Simulation summary

- HfV3O6 in R-3, -1.6% biaxial strain in the (0001) plane: HSE06 theoretical smallest direct gap 2.446 eV, energy relative to the unstrained cell 5.754 meV/atom, mean in-plane stress, positive in tension -4.733 GPa
- La<sub>7</sub>YO<sub>12</sub> in Pm: B3PW91 theoretical smallest direct gap 4.447 eV